Simulation summary

With PW6B95-D3(BJ)//ωB97X-D3(BJ), we obtain for the prereaction complex for gas-phase formation of IrH(C2H5)I(PF3)3 from IrH(PF3)3 and CH3CH2I by oxidative addition (OA) (singlet) (remark: not checked against measurements) a H_rel (298 K, separated reactants as zero) of -72.8 kJ/mol. With PW6B95-D3(BJ)//ωB97X-D3(BJ), we obtain for the reactant complex of the gas-phase ligand exchange TaH2Cl3 + BH3 → TaH3Cl2 + BH2Cl (singlet) (remark: not checked against measurements) a H_rel (298 K, separated reactants as zero) of -185.6 kJ/mol. With ωB97M-V//ωB97X-D3(BJ), we obtain for the reactant complex of the gas-phase protolysis Cu(hfac)(vtms) + N2H4 → Cu(NH2NH)(vtms) + Hhfac (singlet; Hhfac: hexafluoroacetylacetone (enol), hfac: hexafluoroacetylacetonate, vtms: vinyltrimethylsilane, SiC5H12) (remark: not checked against measurements) a H_rel (298 K, separated reactants as zero) of -59.2 kJ/mol. Calculations on the GaClF2···HCl precursor complex on the gas-phase protolysis pathway to GaCl2F + HF (singlet) with PW6B95-D3(BJ)//ωB97X-D3(BJ) (remark: not checked against measurements) yield a H_rel (298 K, separated reactants as zero) of -37.4 kJ/mol. Calculations on the product-side complex along the gas-phase abstraction path from Ti(CH3)Cl3 + NH2 to Ti(CH2)Cl3 + NH3 (doublet) with r2SCAN-D4//ωB97X-D3(BJ) (remark: not checked against measurements) yield a H_rel (298 K, separated reactants as zero) of -93.8 kJ/mol. Calculations on the Al(CH3)2F···HF precursor complex on the gas-phase protolysis pathway to Al(CH3)F2 + CH4 (singlet) with PBE0-D3(BJ)//ωB97X-D3(BJ) (remark: not checked against measurements) yield a H_rel (298 K, separated reactants as zero) of -46.7 kJ/mol. With ωB97M-V//ωB97X-D3(BJ), we obtain for the reactant complex of the gas-phase addition Nb((CH3)3CN)(N(CH3)2)3 + BCl3 → Nb(BCl2NC(CH3)3)(N(CH3)2)3Cl (singlet) (remark: not checked against measurements) a H_rel (298 K, separated reactants as zero) of -184.6 kJ/mol. With PW6B95-D3(BJ)//ωB97X-D3(BJ), we obtain for the complex formed by PtF6 and SiH3N(CH3)2 in the gas phase before they exchange ligands to produce Pt(N(CH3)2)F5 and SiH3F (triplet) (remark: not checked against measurements; strong spin-orbit coupling is left out) a H_rel (298 K, separated reactants as zero) of -264.8 kJ/mol. Calculations on the reactant complex of the gas-phase abstraction Ru(MeCp)2 + Cl → Ru(cyclo[C(CH2)CHCHCHCH])(MeCp) + HCl (doublet) with ωB97M-V//ωB97X-D3(BJ) (remark: not checked against measurements) yield a H_rel (298 K, separated reactants as zero) of -102.3 kJ/mol. Calculations on the reactant complex of the gas-phase abstraction RhH(CO)4 + Cl → Rh(CO)4 + HCl (doublet) with PW6B95-D3(BJ)//ωB97X-D3(BJ) (remark: not checked against measurements) yield a H_rel (298 K, separated reactants as zero) of -111.8 kJ/mol. With r2SCAN-D4//ωB97X-D3(BJ), we obtain for the exit-channel complex of the gas-phase HfH2(CH3O)2 + SiH4 → HfH3(CH3O) + SiH3OCH3 ligand exchange (singlet) (remark: not checked against measurements) a H_rel (298 K, separated reactants as zero) of 38.3 kJ/mol. Calculations on the reactant complex of the gas-phase abstraction Zn(CH3)2 + O → Zn(CH2)(CH3) + OH (triplet) with PBE0-D3(BJ)//ωB97X-D3(BJ) (remark: not checked against measurements; a structure keeps a stray imaginary mode) yield a H_rel (298 K, separated reactants as zero) of -72.9 kJ/mol. Calculations on the reactant complex (RC) for the ligand-exchange reaction Al(CH3)2Cl + SiH(CH3)3 → AlH(CH3)Cl + Si(CH3)4 in the gas phase (singlet) with r2SCAN-D4//ωB97X-D3(BJ) (remark: not checked against measurements) yield a H_rel (298 K, separated reactants as zero) of -40.9 kJ/mol. With ωB97M-V//ωB97X-D3(BJ), we obtain for an intermediate of the gas-phase ligand exchange Rh(hfac)(CO)2 + AlCl3 → RhCl(CO)2 + Al(hfac)Cl2 (singlet, with both the old and the new bonds; hfac: hexafluoroacetylacetonate) (remark: not checked against measurements) a H_rel (298 K, separated reactants as zero) of -110.7 kJ/mol. Calculations on the reactant complex of the gas-phase oxidative addition Rh(EtCp)(CO) + SiH2Cl2 → Rh(SiH2Cl)(EtCp)Cl(CO) (singlet) with ωB97M-V//ωB97X-D3(BJ) (remark: not checked against measurements) yield a H_rel (298 K, separated reactants as zero) of -71.8 kJ/mol. Calculations on an intermediate of the gas-phase oxidative addition Ru(CH2CHCH2)2 + SiH2Cl2 → Ru(CH2CHCH2)2(SiH2Cl)Cl (singlet, with both the old and the new bonds) with PBE0-D3(BJ)//ωB97X-D3(BJ) (remark: not checked against measurements) yield a H_rel (298 K, separated reactants as zero) of -150.0 kJ/mol. Calculations on the reactant complex of the gas-phase ligand exchange MgCp2 + AlCl3 → MgCpCl + AlCpCl2 (singlet) with PBE0-D3(BJ)//ωB97X-D3(BJ) (remark: not checked against measurements) yield a H_rel (298 K, separated reactants as zero) of -86.5 kJ/mol. With PBE0-D3(BJ)//ωB97X-D3(BJ), we obtain for the product complex of the gas-phase abstraction TaH3Cp2 + Cl → TaH2Cp2 + HCl (doublet) (remark: not checked against measurements; strong spin-orbit coupling is left out) a H_rel (298 K, separated reactants as zero) of -205.9 kJ/mol. With ωB97M-V//ωB97X-D3(BJ), we obtain for the product complex of the gas-phase reaction Ru(dmpd)2 + SiH(NH2)3 → RuH(dmpd) + Si(NH2)3(CH(C(CH2)(CH3))2) (singlet; second reactant: a molecular model of a hydride on nitride; surface modeled: silicon nitride; dmpd: 2,4-dimethylpentadienyl) (remark: not checked against measurements) a H_rel (298 K, separated reactants as zero) of -7.7 kJ/mol. With r2SCAN-D4//ωB97X-D3(BJ), we obtain for the SnClF···HF precursor complex on the gas-phase protolysis pathway to SnF2 + HCl (singlet) (remark: not checked against measurements) a H_rel (298 K, separated reactants as zero) of -40.5 kJ/mol. With ωB97M-V//ωB97X-D3(BJ), we obtain for the TaF4I···HI precursor complex on the gas-phase protolysis pathway to TaF3I2 + HF (singlet) (remark: not checked against measurements) a H_rel (298 K, separated reactants as zero) of -20.7 kJ/mol. With PBE0-D3(BJ)//ωB97X-D3(BJ), we obtain for the reactant complex of the gas-phase abstraction Zn(C2H5)2 + O → Zn(CH3CH)(C2H5) + OH (triplet) (remark: not checked against measurements) a H_rel (298 K, separated reactants as zero) of -121.8 kJ/mol. With PBE0-D3(BJ)//ωB97X-D3(BJ), we obtain for the product complex of the gas-phase protolysis GaF3 + HBr → GaBrF2 + HF (singlet) (remark: not checked against measurements) a H_rel (298 K, separated reactants as zero) of -96.5 kJ/mol. Calculations on the product complex for the gas-phase protonolysis reaction Hf(CH3O)4 + HCOOH → Hf(CH3O)3(HCOO) + CH3OH (singlet) with PBE0-D3(BJ)//ωB97X-D3(BJ) (remark: not checked against measurements) yield a H_rel (298 K, separated reactants as zero) of -94.7 kJ/mol. Calculations on the reactant complex of the gas-phase ligand exchange NiH(tmeda)Cl + BH3 → NiH2(tmeda) + BH2Cl (triplet; tmeda: tetramethylethylenediamine) with PW6B95-D3(BJ)//ωB97X-D3(BJ) (ωB97X-V for some structures) (remark: not checked against measurements; a ground state's spin is unsure) yield a H_rel (298 K, separated reactants as zero) of -195.0 kJ/mol. Calculations on the RuCl4···HCOOH precursor complex on the gas-phase protolysis pathway to Ru(HCOO)Cl3 + HCl (singlet) with PBE0-D3(BJ)//ωB97X-D3(BJ) (remark: not checked against measurements; a ground state's spin is unsure) yield a H_rel (298 K, separated reactants as zero) of -50.6 kJ/mol. Calculations on the reactant complex of the gas-phase protolysis Mo(NH2)3Cl2 + NH3 → Mo(NH2)4Cl + HCl (doublet) with ωB97M-V//ωB97X-D3(BJ) (remark: not checked against measurements) yield a H_rel (298 K, separated reactants as zero) of -44.6 kJ/mol. Calculations on the reactant complex of the gas-phase reaction Ru(C2H5)Cp(CO)2 + Si(OH)3(Si(OH)3) → Ru(Si(OH)3)(C2H5)(CO)2 + Si(OH)3(cyclo[CHCHCHCHCH]) (singlet; second reactant: a molecular model of an oxygen vacancy, which is an Si-Si bond; surface modeled: silica) with PBE0-D3(BJ)//ωB97X-D3(BJ) (remark: not checked against measurements) yield a H_rel (298 K, separated reactants as zero) of -34.3 kJ/mol. With PW6B95-D3(BJ)//ωB97X-D3(BJ), we obtain for the reactant complex of the gas-phase addition WO2Cl2 + SiCl(CH3)3 → WO(Si(CH3)3(O))Cl3 (singlet) (remark: not checked against measurements) a H_rel (298 K, separated reactants as zero) of -23.6 kJ/mol. With ωB97M-V//ωB97X-D3(BJ), we obtain for the reactant complex of the gas-phase abstraction Co(acac)2 + CH3 → Co(CH3C(O)CHC(CH2)O)(acac) + CH4 (quintet; acac: acetylacetonate) (remark: not checked against measurements) a H_rel (298 K, separated reactants as zero) of -6.5 kJ/mol. With ωB97M-V//ωB97X-D3(BJ), we obtain for the reactant complex of the gas-phase protolysis RuOF4 + HN(CH3)2 → RuO(N(CH3)2)F3 + HF (singlet) (remark: not checked against measurements) a H_rel (298 K, separated reactants as zero) of -122.9 kJ/mol. With PW6B95-D3(BJ)//ωB97X-D3(BJ), we obtain for an intermediate of the gas-phase protolysis SiHCl(NH2)2 + NH3 → SiH(NH2)3 + HCl (singlet, whose only reacting bonds are the old H-N and the new Si-N) (remark: not checked against measurements) a H_rel (298 K, separated reactants as zero) of 18.6 kJ/mol.